Computed values

KNaPb₂Br₆ [R3], neutral antisite sodium on the lead sublattice (Na_Pb) (site 1 of 2), 30-atom cell, μi = μi(pure element); LDA (remark: doubtful: it includes the strain energy of another functional's geometry); formation energy: 0.0 eV
Sc₂NbZn [P4/mmm], neutral antisite scandium on the zinc sublattice (Sc_Zn), 32-site supercell; r2SCAN; density of states within about 0.4 eV of the Fermi level: 0.952 states/eV per atom
Cd₄ZnSSe₄ [R3m], (112̄0) facet, 8.4 Å thick; HSE06; mean distance to the nearest neighbour: 2.517 Å; distance between the film's outermost nuclei: 6.980 Å; shortest distance between two atoms: 2.401 Å
BaCdO₂ [Pnma], (001) facet, 6.0 Å thick; HSE06; calculated smallest direct gap: 3.063 eV
Co₅Ag₃ [P1]; HSE12s (remark: doubtful: the cells may be in different spin or electronic states, so their differences needn't come from the stated change); density of states within about 0.4 eV of the Fermi level: 0.214 states/eV per atom; spin polarisation near the Fermi level: -5.93 %; largest spin moment on one atom: 2.371 μB
YLu₅Ru₄Ni₂ [I4/mmm]; vdW-DF2; density of states within about 0.4 eV of the Fermi level: 0.497 states/eV per atom
V3TaNb2C6 [P-1], Zr substituting for Nb, 1 in 4; r2SCAN; lattice constant a: 3.080 Å; lattice constant b: 5.284 Å; lattice constant c: 8.116 Å; mean distance from the doped site to its 6 nearest neighbours: 2.253 Å; change in volume per atom: 1.185 %
MgCdSe₂ [Cm], gallium replacing cadmium (Ga_Cd) (site 2 of 2), 1 in every 8 substituted; r2SCAN+D3(BJ); calculated widest gap near the Fermi level: 1.825 eV; calculated gap between filled and empty levels: 0.000 eV
Ba₂CaAlGaP₄ [Cm]; r2SCAN; mean electron effective mass: 0.32 electron masses
Hf₃Zr₂S₂Se₈ [Cm], atomically thin sheet, 2L; r2SCAN+D3(BJ); cleavage energy: 0.4 J/m²
In₆GaSnP₆ [R3], distant dopant pair; r2SCAN; interaction energy of the pair (negative for attraction): -0.371 eV
Zr₄PtGa [P4/mcc], (101) facet, 6.3 Å thick; r2SCAN; work function: 3.7 eV
LaY₃S₆ [P2₁/m]; PBEsol; formation energy: -2.2 eV per atom
TaWS₄ [R3m], bismuth replacing sulfur (Bi_S) (site 4 of 4), 1 in every 16 substituted; PET-MAD-S 1.6 (machine-learned potential) (remark: doubtful: it includes the strain energy of another functional's geometry); substitution energy: 2.6 eV
CoAlF₆ [R3̄]; PBEsol; volume: 12 Å³ per atom
Rh₅Co₇ [P3m1]; optB86b-vdW; density of states within about 0.4 eV of the Fermi level: 1.267 states/eV per atom; spin polarisation near the Fermi level: -13.86 %; largest spin moment on one atom: 1.856 μB
Ba2Y2O5 [C2/m]; PBEsol; shear modulus (Hill average): 44.00 GPa; Young's modulus (Hill average): 116.3 GPa; Poisson's ratio (Hill average): 0.322; longitudinal speed of sound in a polycrystal: 5.391 km/s; transverse speed of sound in a polycrystal: 2.764 km/s; elastic Debye temperature: 358.1 K
HfNb2Si2C5 [Cm], Ta substituting for Nb (site 2 of 2), 1 in 6; PBEsol; density of states within about 0.4 eV of the Fermi level: 0.334 states/eV per atom
CoNbGe₂ [P4/nmm]; BEEF-vdW; calculated band gap: 0.0 eV
Ti₃PN [Cmcm], (110) facet, 6.0 Å thick; HSE06; density of states within about 0.2 eV of the Fermi level: 0.528 states/eV per atom
GaB₄As₅ [Imm2], (100) facet, 6.9 Å thick; HSE06; calculated band gap: 1.2 eV
Hf₂MnPd₉ [P4/mmm], neutral palladium vacancy (V_Pd) (site 3 of 4), 24-site supercell; PBEsol; density of states within about 0.4 eV of the Fermi level: 0.458 states/eV per atom; spin polarisation near the Fermi level: 15.51 %; net spin moment of the cell: 8.46 μB; largest spin moment on one atom: 4.045 μB
V₅Al₂C₃ [R3̄m]; r2SCAN; density of states within about 0.4 eV of the Fermi level: 0.489 states/eV per atom
Na₂UO₄ [Pbam], nitrogen replacing oxygen (N_O) (5-fold site), x_N = 12.5%; r2SCAN; largest spin moment on one atom: 0.432 μB